Calculated properties

1. Sr2La2As3 [R-3m]: r2SCAN+rVV10 average volume per atom 34.4 A^3/atom